Calculated properties

| formula | space group | system | method | remark | result |
|---|---|---|---|---|---|
| CO2-I | - | under an applied pressure of 3 GPa | DFT (LDA) | - | hole effective mass (harmonic mean over directions) 3.690 mₑ |
| VMgI4 | C2/m | moments aligned in the same direction | TPSSh | - | magnetic moment 0.50 μ_B/atom |
| Ti5ZrS8 | Cmmm | uniaxial strain ε = +1.5% along [001] | DFT-r2SCAN | - | volume 17.3 A^3/atom |
| V2Ti2SSe7 | P3m1 | using the Ti2Mo2SSe7 cell parameters | SOGGA | - | magnetic moment 0.14 μ_B/atom |
| Hg4SSe3 | Pmm2 | - | DFT-PBEsol | without LO-TO splitting | highest optical phonon frequency at Γ 243 1/cm |
| VAg5 | P2/m | at 3 GPa | DFT-PBEsol | - | DOS within ~0.4 eV of EF 0.621 states/eV per atom; maximum atom-resolved spin moment 2.482 μ_B |
| C4N5S3 | P-1 | under an applied pressure of 3 GPa | DFT (LDA) | - | DOS within ~0.4 eV of EF 0.157 states/eV per atom |
| CaSrBa2S4 | P2/m | - | DFT-r2SCAN | - | volume 29.1 A^3/atom |